First-principles data

Q: What does G0W0 with spin-orbit coupling give for Ag$_2$SiS$_3$ [P2$_1$/c]?
A: The theoretical band gap is 2.63 eV.

Q: What does HSE06 give for Mg$_2$ScCr$_3$S$_8$ [R$\bar{3}$m]?
A: The theoretical band gap is 2.63 eV.

Task: estimate the HSE06 result for Na2BaGeTe4 [I-42m].
Answer: theoretical band gap 0.84 eV

Q: What does r2SCAN+rVV10 give for dichromium pentafluoride [C2/c]?
A: The theoretical band gap is 0.75 eV.

Q: What does evGW0 give for Mg$_2$ZnAs$_2$ [P3m1]?
A: The theoretical band gap is 1.44 eV.

Q: What does G0W0 with spin-orbit coupling give for tetragonal SrHfO3 [I4/mcm]?
A: The theoretical band gap is 6.30 eV.
In experiments on SrHfO3 (cubic perovskite, Pm-3m), the band gap is 6.1 eV.

Task: estimate the HSE06 result for CdMnGa4S8 [P-4].
Answer: theoretical band gap 3.42 eV

Task: estimate the r²SCAN result for Ni$_9$SiSb$_2$ [P$\bar{3}$m1].
Answer: theoretical band gap 0.00 eV

Task: estimate the r²SCAN result for Au3In [Pmmn].
Answer: theoretical band gap 0.00 eV

Task: estimate the HSE06 result for KPrSiSe$_4$ [P2$_1$] (remark: 4f levels left out).
Answer: theoretical band gap 3.02 eV

Q: What does evGW0 give for In$_3$Sb$_5$O$_{12}$ [I$\bar{4}$3m]?
A: The theoretical band gap is 4.15 eV.

Task: estimate the HSE06 result for K$_2$Al$_2$Sb$_2$O$_7$ [P$\bar{3}$m1].
Answer: theoretical band gap 4.59 eV

Q: What does HSE06+D3 give for cadmium gallium sulfide [I$\bar{4}$]?
A: The theoretical band gap is 3.44 eV.
Experimentally, it has a band gap of 3.44 eV (298 K, direct; nature of gap disputed, absorption).

Q: What does r²SCAN give for BiScS$_3$ [Pnma]?
A: The theoretical band gap is 1.79 eV.

Task: estimate the r²SCAN result for Ta$_4$AlC$_2$ [Cmcm].
Answer: theoretical band gap 0.00 eV

Task: estimate the G0W0 with spin-orbit coupling result for LaAsO3 [P21/m].
Answer: theoretical band gap 4.86 eV